{"compound": "reaction Mo(CH2CHCH2)Cp(CO)2* → MoCp(CO)2* + CH2CHCH2* on Mo(321) precovered with 10.8 H per nm²", "system": "periodic surface cell of 1.67 square nanometres", "method": "r2SCAN+rVV10//rev-vdW-DF2", "remark": "the same calculation in rev-vdW-DF2 missed its lab check on clean surfaces' barriers", "energy of the transition state relative to the gas-phase reactant [eV]": -2.82}